Calculated properties

Y3FeAl3Sn2 (P-62m)
functional: r2SCAN
Fe–Al nearest-neighbor distance: 2.66 Å
Y–Fe nearest-neighbor distance: 2.83 Å
Al–Sn nearest-neighbor distance: 2.94 Å

Na6InBr8 (Fm-3m)
functional: r2SCAN+rVV10
average atomic basin volume of sodium from Bader analysis: 9.5 Å^3
average atomic basin volume of indium from Bader analysis: 20.6 Å^3
average atomic basin volume of bromine from Bader analysis: 41.3 Å^3

PbTm2S4 (Pnma)
functional: r2SCAN
electric field gradient (EFG) V_zz at lead nuclei: -3.37 ×10²¹ V/m²
lead electric field gradient (EFG) asymmetry parameter: 0.91

Ga2Te2Se (Imm2)
functional: r2SCAN+rVV10
electron effective mass: 0.33 m₀

NiRhIr (C2/m)
functional: r2SCAN
magnetic polarization J: 0.31 T
Fermi-level spin polarization: -10 %

AgBiF4 (P4/mmm)
functional: r2SCAN shifted to the HSE06 gap with spin–orbit coupling
static refractive index n(0): 1.78
electronic part of the relative permittivity (ε_el): 3.18
n at 589 nm: 1.82
birefringence Δn at long wavelengths: 0.005
optical birefringence at 589 nm: 0.001
ν_d: 33

Ti2TaPtN (P4/mmm)
functional: r2SCAN
bare Drude plasma energy: 3.67 eV
minimum Drude plasma frequency over polarization directions: 3.57 eV
lowest plasmon energy: 11.07 eV
solar absorptance of an opaque sample: 44 %
T_vis of a 10 nm film: 22 %
width of the energy range where the principal components of Re ε differ in sign: 0.00 eV

MnGe2F6 (C2/c)
functional: HSE06
calculated band gap: 4.79 eV

BaAg2MnBr8 (P-1)
functional: r2SCAN+U+rVV10
electron effective mass along an axis tilted 23 degrees from [101]: 0.74 m₀
m_e* at 8° from the (010) plane normal: 7.5 m₀
electron effective mass along an axis tilted 2 degrees from [10−1]: 16 m₀

RbGdSeS (R3m)
functional: r2SCAN+rVV10
electron effective mass in the ab plane: 0.59 m₀
electron effective mass along the c axis: 0.77 m₀

C2H8Cl2CoN4S2 (Cc)
functional: r2SCAN+rVV10
modulus of elasticity in shear: 6.9 GPa
elastic modulus (E): 18.0 GPa
Poisson's ratio: 0.31
mass per unit volume: 1.96 g cm⁻³
bulk modulus: 13.8 GPa
universal elastic anisotropy (A_U): 1.4

Y6SbAs3Se2 (C2/m)
functional: r2SCAN+rVV10
average atomic basin volume of yttrium from Bader analysis: 15.9 Å^3
average atomic basin volume of antimony from Bader analysis: 39.0 Å^3
average atomic basin volume of arsenic from Bader analysis: 33.4 Å^3
average atomic basin volume of selenium from Bader analysis: 33.0 Å^3

Fe3Te2 (Ibam)
functional: r2SCAN+rVV10
product of resistivity and electron mean free path along the least favourable axis: 654 ×10⁻¹⁶ Ω m²

Cs3Li2PuBr8 (P-3m1)
functional: r2SCAN+U
E_form: -1.92 eV/atom

K2Sn2Se5 (C2/c)
functional: r2SCAN+rVV10
calculated hydrostatic deformation potential of the lowest direct gap (dE/d ln V): 1.94 eV
bulk modulus: 24.7 GPa

Hf4SnC2Bi (P-6m2)
functional: r2SCAN
imaginary dielectric function ε_2 (interband only) at 0.5 eV: 40
imaginary dielectric function ε_2 (interband only) at 0.75 eV: 37
imaginary dielectric function ε_2 (interband only) at 1 eV: 32
imaginary dielectric function ε_2 (interband only) at 1.25 eV: 24
imaginary dielectric function ε_2 (interband only) at 1.5 eV: 16
imaginary dielectric function ε_2 (interband only) at 2 eV: 14

RbAgPuS3 (P21/m)
functional: r2SCAN+rVV10 shifted to the HSE06 gap
static refractive index n(0): 2.63
electronic part of the relative permittivity (ε_el): 6.90
n at 589 nm: 2.56
birefringence Δn at long wavelengths: 0.703
optical birefringence at 589 nm: 0.366
direct absorption edge (α = 1 μm⁻¹): 1.04 eV

HgGaCl4 (P-1)
functional: HSE06
calculated band gap: 3.87 eV

Lu2GeBr2 (R-3m)
functional: r2SCAN+rVV10
electron effective mass in the ab plane: 0.22 m₀

Y2ScMg (Imm2)
functional: r2SCAN
magnetic moment: 0.00 μB/atom

TaIr5Ga4 (P4/mmm)
functional: r2SCAN
Fermi-level DOS including spin-orbit effects: 0.26 per eV per atom

Ca2MoO5 (C2)
functional: GW (G0W0@r2SCAN)
calculated E_g^dir: 5.24 eV
Z(VBM): 0.74
quasiparticle residue at the bottom of the conduction band: 0.78
calculated energy gap including spin-orbit interaction: 5.19 eV
calculated minimum direct band gap with spin-orbit coupling: 5.23 eV

Cs3SnPSe7 (P-1)
functional: r2SCAN+rVV10
average atomic basin volume of cesium from Bader analysis: 38.9 Å^3
average atomic basin volume of tin from Bader analysis: 20.7 Å^3
average atomic basin volume of phosphorus from Bader analysis: 15.1 Å^3
average atomic basin volume of selenium from Bader analysis: 37.7 Å^3

Y3Pt7Ag2 (R-3m)
functional: r2SCAN
color coordinate L*: 82
color coordinate a*: -2
b* coordinate in CIELAB colour space: -2
C*: 3